DFT results

Task: estimate the HSE06 result for P_{Si}-N_{O} in quartz (silicon(IV) oxide) (P3221) (charge +1, spin 1/2, about C1 symmetry, nucleus: N with 1 P at 1.62 Å and 1 Si at 1.75 Å, part of the defect and with the most spin).
Answer: smallest-magnitude principal value of the ¹⁴N hyperfine tensor -12.9 MHz, intermediate-magnitude principal value of the ¹⁴N hyperfine tensor -13.8 MHz, ¹⁴N hyperfine A-tensor eigenvalue with the largest absolute value 106 MHz and core-polarization contribution to the ¹⁴N isotropic hyperfine coupling constant -39.2 MHz

Task: estimate the HSE06 on r2SCAN geometries result for an O atom (neighbours Ga at 1.86 Å (which has 3 O), Zn at 2.01 Å (4 O), In at 2.22 Å (5 O); 3.04 Å from the defect) at an O vacancy (charge +1; the missing O was bonded to 2 In and 1 Ga; nearest metals Ga at 1.8 Å, In at 2.3 Å, In at 2.6 Å, Zn at 2.7 Å and Ga at 3.1 Å) in InGaZnO4 (amorphous, low density, 4.75 g/cm³) (remark: a learned potential made the glass; this form is never the stable one in HSE06).
Answer: N_s↑ − N_s↓ in the atom's PAW sphere 0.005 electrons and spin-up minus spin-down p occupancy of the atom's PAW sphere 0.064 electrons

Q: What does r2SCAN on PBEsol geometries give for randomly placed Cl atoms on N sites in ZrN (Fm-3m) (5.8 per 100 lattice sites, or 12% of the N sites)?
A: The approximate relative contribution of zirconium to the PDOS at E_F is 84 %, the approximate relative contribution of nitrogen to the PDOS at E_F is 15 % and the approximate relative contribution of chlorine to the PDOS at E_F is 1 %.

Q: What does scalar-relativistic LDA give for a pair of neutral Cs and Lu atoms in vacuum (lowest-energy electronic solution found, head-on encounter, energy as E_CM) (remark: not checked against measurements)?
A: The classical turning point at 1000 eV is 0.743 Å and the classical turning point at 3000 eV is 0.549 Å.

Task: estimate the HSE06 on r2SCAN geometries result for an O atom (bonded to 2 In and 1 Ga; 3.81 Å from the defect) at an O vacancy (charge +2; the missing O was bonded to 2 In and 1 Ga; nearest metals Ga at 2.4 Å, In at 2.6 Å, Ga at 3.2 Å, In at 3.3 Å and Zn at 3.4 Å) in amorphous phase of In-Ga-Zn-O with 3:1:2 cation stoichiometry (remark: such values missed their lab check; a learned potential made the glass; the sign means little, as η is near 1).
Answer: ¹⁷O quadrupolar coupling constant C_Q 5.83 MHz

Task: estimate the RPBE + defect scattering theory result for a W_{Al} center in Al5W (P6322) (2b sublattice of Al) (remark: not checked against measurements; only the initial slope, as a whole at.% may add far less).
Answer: isotropic average of the dilute-limit defect resistivity per at.% 55.4 μΩ cm per at.%

Task: estimate the r2SCAN on r2SCAN+rVV10 geometries result for an unsupported 8-cation-layer HfO2 (112) slab cleaved from the tetragonal P42/nmc phase (indexed in a 3.6 × 3.6 × 5.2 Å basis, double-sided replacement of oxygen with NH, 3 per side per 36 Å² cell) (remark: not checked against measurements; sensitive to the arrangement of H).
Answer: absolute vacuum-level difference between the two surfaces 0.00 eV

Task: estimate the r²SCAN result for Al (aluminium) (Fm-3m) (tensile loading in the [211] direction, uniaxial stress state).
Answer: E_strain at tensile strain ε = 1% 0.6 meV per atom, E_strain at tensile strain ε = 2.5% 3.3 meV per atom, E_strain at tensile strain ε = 5% 12.5 meV per atom, E_strain at tensile strain ε = 7.5% 26.3 meV per atom, E_strain at tensile strain ε = 10% 43.6 meV per atom and E_strain at tensile strain ε = 12.5% 63.2 meV per atom

Task: estimate the transition-state theory on optB88-vdW//r2SCAN+rVV10 result for the reaction MoOF4 → MoOF3* + F* at a full inhibitor layer of aniline (bound by aniline → C6H6N* + ½ H2; 2.6 per nm²), less one molecule per cell, on bare Mo(110) slab (1.54 nm² periodic slab, gas held at 10 Pa) (remark: not checked against measurements; from a constrained structure, not a true saddle; its electronic state is in doubt; with estimated vibrations).
Answer: log10(k_−1/s⁻¹) for the reverse step at 400 °C 13.1

Task: estimate the harmonic transition-state theory on optB88-vdW//rev-vdW-DF2 result for the surface reaction CH2N(a) → HCN(a) + H(a) on the Si termination of TiSi(210) (unit cell axes b < c < a) (remark: the same calculation in rev-vdW-DF2 missed its lab check on barriers).
Answer: log10 of the forward rate coefficient in s⁻¹ at 200 °C -0.6, log10 of the forward rate coefficient in s⁻¹ at 300 °C 1.8, log10 of the forward rate coefficient in s⁻¹ at 400 °C 3.5 and log10(k_rev/s⁻¹) at 300 °C, per site at unit coverages 6.0

Task: estimate the PBEsol on r2SCAN geometries result for a W_{Si} center in TaSi2 (tantalum disilicide) (P6222) (Δμ_i ≤ 0 and vacancy E_f ≥ 0 as the only bounds on the rich limits, no limits from other compounds) (remark: not checked against measurements).
Answer: solution energy of W under Ta-rich conditions, relative to bulk W 1.85 eV and solution energy of W under Si-rich conditions, relative to bulk W 2.72 eV

Q: What does r2SCAN ΔSCF give for an O atom (bonded to 3 Hf at 2.01 to 2.14 Å; 5.0 Å into the amorphous HfO2 from the electrode's outer plane) in a stack of amorphous HfO2 sandwiched between two Ru(0001) electrodes (remark: atoms' shifts narrowly missed their lab check; one small model of the interface; the stack has a lower, rebuilt form; the oxide's binding energies are probably too high)?
A: The E_B(O 1s) relative to E_F, calibrated to one measured peak is 530.35 eV.

Task: estimate the r²SCAN result for a Zn atom (bonded to 4 O; 3.46 Å from the defect) at interstitial H (charge -1; as H on metal; nearest metals Zn at 1.6 Å, In at 2.0 Å, Zn at 2.8 Å, Zn at 3.5 Å and Zn at 3.6 Å) in amorphous phase of In-Ga-Zn-O with 2:1:2 cation stoichiometry (remark: not checked against measurements; a learned potential made the glass; usually not the lowest form at this charge; without the cell's charged background, about 0.2 eV higher per unit of positive charge; with the core hole its sign may differ).
Answer: Zn 1s binding energy shift in the initial-state approximation, relative to the Zn mean in the pristine film -0.21 eV and initial-state Zn 1s core-level binding energy shift relative to the same atom in the defect-free structure -0.06 eV

Q: What does r²SCAN give for an O atom (bonded to 4 Ga; 3.50 Å from the defect) at an O vacancy (charge +2; the missing O was bonded to 3 Ga; nearest metals Ga at 2.2 Å, Ga at 2.3 Å, Ga at 2.7 Å, Ga at 3.3 Å and Ga at 3.8 Å) in non-crystalline Ga2O3 (remark: such values missed their lab check; a learned potential made the glass)?
A: The ¹⁷O quadrupolar coupling constant C_Q is 2.86 MHz and the η_Q is 0.62.

Task: estimate the r2SCAN-D4//ωB97X-D3(BJ) result for the gas-phase dissociative electron attachment e⁻ + Ge(OH)(dmamp) → Ge(OH)⁻ + dmamp (dmamp: 1-dimethylamino-2-methyl-2-propoxo) (remark: not checked against measurements).
Answer: thermodynamic threshold energy at 0 K 3.43 eV

Task: estimate the r2SCAN+rVV10 result for trimethyl(pyrrolidino)silane adsorbed on β-Si3N4(0001) with 6.0 NH2 and 6.0 NH per nm² (coverage 0.67 per nm², intact).
Answer: shortest H-bond distance r(H···N), surface-donated 2.16 Å

Q: What does LAK on r2SCAN geometries give for an O atom (neighbours Ga at 1.86 Å (which has 4 O), Ga at 1.86 Å (3 O), Ga at 1.95 Å (5 O); 2.84 Å from the defect) at an O vacancy (charge +1; the missing O was bonded to 3 Ga; nearest metals Ga at 1.9 Å, Ga at 2.0 Å, Ga at 2.5 Å, In at 3.2 Å and Ga at 3.3 Å) in amorphous In-Ga oxide (In:Ga = 1:2) (remark: a learned potential made the glass; it may ionize in a larger cell; this form is never the stable one in HSE06)?
A: The N_s↑ − N_s↓ in the atom's PAW sphere is 0.007 electrons and the spin-up minus spin-down p occupancy of the atom's PAW sphere is 0.039 electrons.

Task: estimate the RPBE//r2SCAN+rVV10 result for the reaction NH3 → NH2* + H* (dissociative adsorption) on Ru(0001), with a quarter layer of O in hcp hollows (2×2) (1.01 nm² cell) (remark: not checked against measurements).
Answer: ΔE_ads before reaction (negative if bound) -0.88 eV, ΔE_rxn from the separated reactants to the product 0.44 eV and energy change from the separated reactants to the product, at the best site located -0.17 eV

Task: estimate the r2SCAN with spin–orbit coupling result for As2Sc3 (Pnma) (r2SCAN-relaxed structure, b < a < c).
Answer: v_F (Fermi-surface average) 2.16 ×10⁵ m/s

Task: estimate the PBEsol on rescaled r2SCAN geometries result for a free-standing 0.79 nm diameter [100] nanowire of NiAl (Pm-3m) (12 atoms per repeat, as Al6Ni6) (remark: functionals differ widely on its moments; its moments gain little, and may vanish with more k-points).
Answer: maximum atomic magnetic moment 0.00 μ_B

Task: estimate the r²SCAN result for LaRuGe (P4/nmm).
Answer: lattice constant a 4.339 Å and unit cell dimension c 7.075 Å

Q: What does r2SCAN with HSE06 band edges give for a B_{F} center in rhombohedral yttrium oxide fluoride (remark: a charge may not be stable; an unsure finite-size correction; the carriers may be the host's own; the host's gap may be too narrow)?
A: The charge-state transition level (−3/−4) referenced to the VBM is 6.34 eV and the charge-state transition level (−3/−4) under the CBM is 0.29 eV.

Q: What does DD-PBE0 on HSE06 geometries give for Pt on Si's site next to interstitial C in diamond cubic Si (Fd-3m) (charge -1, spin 1/2, about Cs symmetry, nucleus: Si with 4 Si at 2.30 to 2.36 Å, 3.36 Å from the atom with the most spin, mean of 2 alike)?
A: The site spin magnetisation (Voronoi-cell integration) is 0.028 electrons.

Task: estimate the PBE0-D3(BJ)//ωB97X-D3(BJ) result for the gas-phase dissociation Hmmp → CH3OCH2C(CH3)OH + CH3 (parent molecule: 1-methoxy-2-methyl-2-propanol) (remark: not checked against measurements).
Answer: bond dissociation energy at 0 K 3.43 eV